Simulation summary

formula & symmetry & system & method & remark & computed band gap [eV] \\
\hline
BaAl2SnO6 & R-3 & on the lattice of BaAl2PbO6 & GGA-PBEsol & - & 3.4 \\
Fe12NiPd3 & No. 221 & - & HSE06 & - & 0.0 \\
C6H12N3OP & No. 160 & - & HSE12s & - & 5.6 \\
AlNbO4 & P21212 & +1% biaxial strain in the (100) plane, other dimensions held & GW (G₀W₀@r2SCAN) & - & 3.8 \\
C10H10O4S2 & No. 2 & 6 GPa & MGGAC & - & 3.1 \\
Ag8Ni & I4/mmm & -1.5% biaxial strain in the (001) plane & HSE06 & - & 0.0 \\
RbKP6 & I422 & - & GW (G₀W₀@r2SCAN) & - & 2.2 \\
ZrPtSi & No. 62 & - & r²SCAN & - & 0.0 \\
ScInSe3 & No. 10 & - & MN12-SX & - & 0.6 \\
Ti2AlRuN4 & P-6m2 & - & HSE03 & - & 0.0 \\
SrPdCl6 & No. 166 & - & HSE06+D3 & doubtful: it relaxed to a cell whose proportions differ from the given one's by over 8% & 2.1 \\
AlGaWO6 & No. 163 & - & rMGGAC & - & 3.0 \\